[r²SCAN's bands fitted to HSE06's (with spin-orbit coupling)] Cd2Sn2AsP3 [C2], temperature: 900, bands: hse06, doping: 19: HSE06+SOC band gap of the bands used (negative for band overlap) = 0.95 eV
[r²SCAN's bands fitted to HSE06's (with spin-orbit coupling)] Cu2InGaSeS3 [P1], temperature: 600, bands: hse06, doping: 19: HSE06+SOC band gap of the bands used (negative for band overlap) = 1.50 eV
[r²SCAN's bands fitted to HSE06's (with spin-orbit coupling)] CuBS2 [I-42d], temperature: 300, bands: hse06, doping: 19: HSE06+SOC band gap of the bands used (negative for band overlap) = 2.74 eV
[r²SCAN's bands fitted to HSE06's (with spin-orbit coupling)] In6Se7 [P21/m], temperature: 600, bands: hse06, doping: 19: HSE06+SOC band gap of the bands used (negative for band overlap) = 0.30 eV